First-principles data

1. In<sub>4</sub>AlSb<sub>5</sub> [R3m, #160]: r2SCAN hole mass (harmonic mean over directions) 0.057 m_e
2. In<sub>2</sub>Ga<sub>2</sub>AlP<sub>5</sub> [R3m, #160], (0001) plane strained biaxially by -1.2%: r2SCAN hole mass (harmonic mean over directions) 0.297 m_e, energy relative to the unstrained cell 3.740 meV/atom, mean in-plane stress, positive in tension -2.184 GPa
3. Al<sub>3</sub>GaP<sub>4</sub> [P-43m, #215], (111) plane strained biaxially by +1.6%: PBEsol hole mass (harmonic mean over directions) 0.303 m_e
4. delafossite YCuO<sub>2</sub> [R-3m, #166], under 1.5 GPa pressure: mBJ (remark: doubtful) hole mass (harmonic mean over directions) 3.131 m_e
5. K2SnCl6 [P21/c], +2.4% biaxial strain in the (010) plane: r2SCAN (remark: doubtful) hole mass (harmonic mean over directions) 3.372 m_e
6. TiGeO<sub>4</sub> [R-3m, #166], in the SnGeO<sub>4</sub> lattice: PBEsol (remark: doubtful) hole mass (harmonic mean over directions) 2.041 m_e
7. InGa2BN4 [P3m1]: r2SCAN hole mass (harmonic mean over directions) 0.484 m_e
8. Ta<sub>2</sub>NbVO<sub>10</sub> [Pm, #6], (001) plane strained biaxially by -2.4%: r2SCAN hole mass (harmonic mean over directions) 2.346 m_e, energy relative to the unstrained cell 15.00 meV/atom, mean in-plane stress, positive in tension -7.796 GPa
9. LiCl [P63mc]: PBEsol hole mass (harmonic mean over directions) 1.307 m_e
10. monoclinic GaAlO<sub>3</sub>, uniaxial strain ε = -0.8% along [100]: PBEsol hole mass (harmonic mean over directions) 4.020 m_e, energy relative to the unstrained cell 0.326 meV/atom, uniaxial stress, positive in tension -1.288 GPa
11. beta-Li<sub>3</sub>VO<sub>4</sub>: PBE (remark: doubtful) hole mass (harmonic mean over directions) 2.953 m_e
12. GeSiC2 [P-6m2], +1% uniaxial strain along [0001], other dimensions held: PBE+D3(BJ) hole mass (harmonic mean over directions) 0.526 m_e